Calculated properties

Compound; Case; Method; Δz of B from the topmost clean-surface atoms (positive outward) [Å]; d_min(B–Rh) [Å]; d_min(B–Al) [Å]; B Bader charge [e]
transition state of boron in-diffusion at the Al–Rh-terminated RhAl(110) surface; θ_B = 1.3 atoms/nm², between the lowest energy minima in the depth ranges 0–2.15 Å and 2.15–4.3 Å; rev-vdW-DF2; -3.02; 1.93; 2.06; -0.48